Simulation summary

otherwise hydrogen-covered silicon (001)-(2×1) surface with SB steps in the nonrebonded configuration, reaction BH2* + H* → BH* + H2(g) (elimination from an adsorbed fragment; the group's H leaves with the other site's H) at two neighbouring atoms of a step's edge (Si-BH2 and Si-H), 4.73 nm² simulation cell by RPBE//r2SCAN+rVV10 (remark: not checked against measurements; a spin crossing wasn't calculated) => reaction barrier 2.45 eV
amorphous In-Ga oxide (In:Ga = 1:1), O atom (bonded to 2 In and 1 Ga; 2.76 Å from the defect) at interstitial H (charge -1; as H on metal; nearest metals Ga at 1.5 Å, Ga at 1.7 Å, Ga at 2.9 Å, In at 3.0 Å and In at 3.3 Å) by HSE06 on r2SCAN geometries (remark: such values missed their lab check; a learned potential made the glass; usually not the lowest form at this charge) => ¹⁷O quadrupole coupling C_Q (eQV_zz/h) 6.48 MHz